Calculated properties

Within MACE-MPA-0 (machine-learned potential), Zr$_{4}$AlN$_{3}$ (#194) is found to have a formation energy of -1.4 eV per atom. Within PBE+U, Sr$_{2}$MnFe$_{2}$O$_{6}$ (#12) is found to have a formation energy of -2.1 eV per atom. hexagonal nickel(II) telluride was studied in PBE (remark: doubtful), where its formation energy equals -0.1 eV per atom. In the lab, it shows a formation enthalpy of -38 kJ/mol, or -0.197 eV/atom (298 K). Sr2ZrTiO6 (P4/mmm) was studied in PBE, where its formation energy equals -3.2 eV per atom.